Calculated properties

r2SCAN+U run on phosphophyllite (Zn2Fe(PO4)2·4H2O) finished: electric field gradient V_zz at Zn = 2.86 ×10²¹ V/m², Zn-site field-gradient asymmetry parameter = 0.44, magnitude of the Zn quadrupole coupling constant = 8.43 MHz, highest-frequency Zn NQR line = 2.44 MHz, electric field gradient V_zz at Fe = 21.0 ×10²¹ V/m², Fe-site field-gradient asymmetry parameter = 0.17
r²SCAN run on ZrTaZn4 (F-43m, cubic) finished: electric field gradient V_zz at Zr = -2.36 ×10²¹ V/m², Zr-site field-gradient asymmetry parameter = 0.00, magnitude of the Zr quadrupole coupling constant = 10.0 MHz, highest-frequency Zr NQR line = 3.01 MHz, electric field gradient V_zz at Ta = -5.84 ×10²¹ V/m², Ta-site field-gradient asymmetry parameter = 0.00
r²SCAN run on ZrCu2 (I4/mmm, tetragonal) finished: electric field gradient V_zz at Zr = 4.81 ×10²¹ V/m², Zr-site field-gradient asymmetry parameter = 0.00, magnitude of the Zr quadrupole coupling constant = 20.5 MHz, highest-frequency Zr NQR line = 6.14 MHz, electric field gradient V_zz at Cu = 3.41 ×10²¹ V/m², Cu-site field-gradient asymmetry parameter = 0.00
r²SCAN run on NiAu5Ga4 (C2/m, monoclinic) finished: electric field gradient V_zz at Ni = -1.42 ×10²¹ V/m², Ni-site field-gradient asymmetry parameter = 0.93, magnitude of the Ni quadrupole coupling constant = 5.57 MHz, highest-frequency Ni NQR line = 3.16 MHz
r²SCAN run on BaUSi2O8 (Cmcm, orthorhombic) finished: electric field gradient V_zz at Ba = 7.76 ×10²¹ V/m², Ba-site field-gradient asymmetry parameter = 0.23, magnitude of the Ba quadrupole coupling constant = 44.3 MHz, highest-frequency Ba NQR line = 22.3 MHz, electric field gradient V_zz at U = 85.3 ×10²¹ V/m², U-site field-gradient asymmetry parameter = 0.29
r2SCAN+rVV10 run on Pt2SeS3 (C2/m, monoclinic) finished: electric field gradient V_zz at Se = -7.39 ×10²¹ V/m², Se-site field-gradient asymmetry parameter = 0.14
r²SCAN run on Ca3Ni7B2 (R-3m, rhombohedral) finished: electric field gradient V_zz at B = -0.39 ×10²¹ V/m², B-site field-gradient asymmetry parameter = 0.00, magnitude of the B quadrupole coupling constant = 0.386 MHz, highest-frequency B NQR line = 0.193 MHz
r2SCAN+rVV10 run on RbCuPu2Se4 (Cmcm) finished: electric field gradient V_zz at Rb = -1.46 ×10²¹ V/m², Rb-site field-gradient asymmetry parameter = 0.30, magnitude of the Rb quadrupole coupling constant = 4.70 MHz, highest-frequency Rb NQR line = 2.39 MHz, electric field gradient V_zz at Cu = -2.02 ×10²¹ V/m², Cu-site field-gradient asymmetry parameter = 0.97
r2SCAN+rVV10 run on CsK2In3Br6 (C2/m, monoclinic) finished: electric field gradient V_zz at Cs = 4.98 ×10²¹ V/m², Cs-site field-gradient asymmetry parameter = 0.13, magnitude of the Cs quadrupole coupling constant = 0.413 MHz, highest-frequency Cs NQR line = 0.088 MHz, electric field gradient V_zz at K = -0.53 ×10²¹ V/m², K-site field-gradient asymmetry parameter = 0.59
r2SCAN+rVV10 run on LiTl2HgBr5 (Cmc21) finished: electric field gradient V_zz at Li = 0.067 ×10²¹ V/m², Li-site field-gradient asymmetry parameter = 0.39, magnitude of the Li quadrupole coupling constant = 0.064 MHz, highest-frequency Li NQR line = 0.033 MHz
r²SCAN run on Ag7Au2In2Sn (Imm2, orthorhombic) finished: electric field gradient V_zz at In = 9.83 ×10²¹ V/m², In-site field-gradient asymmetry parameter = 0.69, magnitude of the In quadrupole coupling constant = 184 MHz, highest-frequency In NQR line = 29.4 MHz, electric field gradient V_zz at Sn = -3.29 ×10²¹ V/m², Sn-site field-gradient asymmetry parameter = 0.58
r²SCAN run on HfCo6Zn5 (Cmmm, orthorhombic) finished: electric field gradient V_zz at Hf = -5.28 ×10²¹ V/m², Hf-site field-gradient asymmetry parameter = 0.05, magnitude of the Hf quadrupole coupling constant = 430 MHz, highest-frequency Hf NQR line = 92.2 MHz
r²SCAN run on Ag2Mn2TaS6 (C2/m, monoclinic) finished: electric field gradient V_zz at Ta = -9.60 ×10²¹ V/m², Ta-site field-gradient asymmetry parameter = 0.01, magnitude of the Ta quadrupole coupling constant = 736 MHz, highest-frequency Ta NQR line = 158 MHz
r²SCAN run on VFePt6 (P4/mmm, tetragonal) finished: electric field gradient V_zz at V = -2.19 ×10²¹ V/m², V-site field-gradient asymmetry parameter = 0.00, magnitude of the V quadrupole coupling constant = 2.75 MHz, highest-frequency V NQR line = 0.590 MHz, electric field gradient V_zz at Fe = 2.58 ×10²¹ V/m², Fe-site field-gradient asymmetry parameter = 0.00
r2SCAN+rVV10 run on Rb3SrCa2Cl9 (P-3m1, trigonal) finished: electric field gradient V_zz at Sr = -1.30 ×10²¹ V/m², Sr-site field-gradient asymmetry parameter = 0.00, magnitude of the Sr quadrupole coupling constant = 9.58 MHz, highest-frequency Sr NQR line = 1.60 MHz, electric field gradient V_zz at Ca = 0.115 ×10²¹ V/m², Ca-site field-gradient asymmetry parameter = 0.00
r²SCAN run on MgMn2C (P63/mmc, hexagonal) finished: electric field gradient V_zz at Mg = -1.28 ×10²¹ V/m², Mg-site field-gradient asymmetry parameter = 0.00, magnitude of the Mg quadrupole coupling constant = 6.15 MHz, highest-frequency Mg NQR line = 1.85 MHz, electric field gradient V_zz at Mn = 0.76 ×10²¹ V/m², Mn-site field-gradient asymmetry parameter = 0.00
r²SCAN run on VCr2Ge (Ama2, orthorhombic) finished: electric field gradient V_zz at V = -0.63 ×10²¹ V/m², V-site field-gradient asymmetry parameter = 0.84, magnitude of the V quadrupole coupling constant = 0.792 MHz, highest-frequency V NQR line = 0.157 MHz, electric field gradient V_zz at Ge = 1.57 ×10²¹ V/m², Ge-site field-gradient asymmetry parameter = 0.28
r2SCAN+rVV10 run on KGaCl3 (P21/c) finished: electric field gradient V_zz at K = 1.16 ×10²¹ V/m², K-site field-gradient asymmetry parameter = 0.99, magnitude of the K quadrupole coupling constant = 1.68 MHz, highest-frequency K NQR line = 0.970 MHz, electric field gradient V_zz at Ga = -9.53 ×10²¹ V/m², Ga-site field-gradient asymmetry parameter = 0.25
r²SCAN run on MoCr3B4 (Imm2, orthorhombic) finished: electric field gradient V_zz at Mo = -1.55 ×10²¹ V/m², Mo-site field-gradient asymmetry parameter = 0.03, magnitude of the Mo quadrupole coupling constant = 0.822 MHz, highest-frequency Mo NQR line = 0.247 MHz
r²SCAN run on orthorhombic LaInO3 (Pnma) finished: electric field gradient V_zz at La = -13.8 ×10²¹ V/m², La-site field-gradient asymmetry parameter = 0.28, magnitude of the La quadrupole coupling constant = 68.6 MHz, highest-frequency La NQR line = 14.6 MHz, electric field gradient V_zz at In = 2.06 ×10²¹ V/m², In-site field-gradient asymmetry parameter = 0.82
r²SCAN run on PtSeCl (P42/mmc, tetragonal) finished: electric field gradient V_zz at Se = 4.16 ×10²¹ V/m², Se-site field-gradient asymmetry parameter = 0.91, electric field gradient V_zz at Cl = -17.9 ×10²¹ V/m², Cl-site field-gradient asymmetry parameter = 0.47, magnitude of the Cl quadrupole coupling constant = 35.5 MHz, highest-frequency Cl NQR line = 18.4 MHz
r²SCAN run on Mo3Ni2N (P4132) finished: electric field gradient V_zz at Mo = 8.62 ×10²¹ V/m², Mo-site field-gradient asymmetry parameter = 0.86, magnitude of the Mo quadrupole coupling constant = 4.59 MHz, highest-frequency Mo NQR line = 1.24 MHz, electric field gradient V_zz at Ni = 0.37 ×10²¹ V/m², Ni-site field-gradient asymmetry parameter = 0.00
r²SCAN run on CaMg14ZnO16 (Pmmm, orthorhombic) finished: electric field gradient V_zz at Ca = -4.13 ×10²¹ V/m², Ca-site field-gradient asymmetry parameter = 0.07, magnitude of the Ca quadrupole coupling constant = 4.07 MHz, highest-frequency Ca NQR line = 0.872 MHz, electric field gradient V_zz at Zn = -5.77 ×10²¹ V/m², Zn-site field-gradient asymmetry parameter = 0.36
r2SCAN+U run on perovskite MnSnO3 (Pnma, orthorhombic) finished: electric field gradient V_zz at Mn = -4.51 ×10²¹ V/m², Mn-site field-gradient asymmetry parameter = 0.07, magnitude of the Mn quadrupole coupling constant = 36.0 MHz, highest-frequency Mn NQR line = 10.8 MHz, electric field gradient V_zz at Sn = 4.95 ×10²¹ V/m², Sn-site field-gradient asymmetry parameter = 0.22